Calculated properties

Compound; Space group; System; Method; E_surf [J m⁻²]
Ba1 Pt1 Si3(100) surface; #107; 4.4 Å film; GGA-PBEsol; 1.0